According to PBEsol, ruthenium replacing silver at the pure edge (1/2)⟨110⟩ dislocation in cubic silver [Fm-3m] (Burgers vector b = 1/2⟨110⟩, ξ = ⟨112⟩, glide on (111), linear defect density of 1 per 9.9 Å) has a bulk value of the shortest Ru bond length of 2.83 Å and a Löwdin atomic charge on Ru (bulk) of -0.36 e.